Cu (Fm3̄m), Si-Ti complex formed by replacing two Cu atoms with one Si and one Ti, 108-site cell, d_pair = 4.43 Å, site-to-site distance 4.37 Å, 2 host neighbors in common
functional: r²SCAN
shortest titanium-copper distance: 2.56 Å
off-center displacement of Ti: 0.03 Å